formula	symmetry	functional	result
KMgBiH6	P3m1	DFT (PBEsol)	orientationally averaged effective hole mass (harmonic average) 0.940 m₀
In6GaAs7 (indium gallium arsenide)	R3m, No. 160	PET-MAD-S 1.6 (machine-learned potential)	elastic constant C44 22.33 GPa; VRH Poisson's ratio 0.302; Vickers hardness predicted by an empirical model 3.874 GPa; isotropic aggregate VP 4.054 km/s; polycrystalline transverse sound velocity 2.158 km/s; elastic-constant Debye temperature TD 237.5 K